Computed values

Ca₂LiNS [#123] by DFT-r2SCAN -> density 2.52 g/cm3, energy relative to the most stable decomposition products 35 meV/atom, cohesion energy 4.11 eV per atom
AcAgBi₂ [#129] by r2SCAN+rVV10 -> density 10.42 g/cm3, energy relative to the most stable decomposition products -35 meV/atom, cohesion energy 3.70 eV per atom, DOS at the Fermi level 0.29 per eV per atom
Ba₂Hg₂InSn [#187] by DFT-r2SCAN -> density 7.39 g/cm3, energy relative to the most stable decomposition products 40 meV/atom, cohesion energy 2.40 eV per atom, DOS at the Fermi level 0.37 per eV per atom
LaMo2Tc2Si2 [Cmmm] by DFT-r2SCAN -> density 7.71 g/cm3, energy relative to the most stable decomposition products 90 meV/atom, DOS at the Fermi level 0.54 per eV per atom
FePSe [#18] by DFT-r2SCAN -> density 6.31 g/cm3, energy relative to the most stable decomposition products 62 meV/atom, cohesion energy 3.85 eV per atom; vs observed: FePSe (arsenopyrite type, P21/c): density 6.2 g/cm³ (298 K, X-ray density)
Hg7Ga2H2Te9 [Amm2] by r2SCAN+D4 -> density 7.00 g/cm3, energy relative to the most stable decomposition products 60 meV/atom
BaAlSiH [P3m1] by DFT-r2SCAN -> density 3.78 g/cm3, energy relative to the most stable decomposition products -75 meV/atom, cohesion energy 3.70 eV per atom
hexagonal B₂Os by DFT-r2SCAN -> density 12.98 g/cm3, energy relative to the most stable decomposition products 13 meV/atom, cohesion energy 7.05 eV per atom, DOS at the Fermi level 0.31 per eV per atom; vs observed: B2Os (orthorhombic, Pmmn): density 12.83 g/cm³ (theoretical density)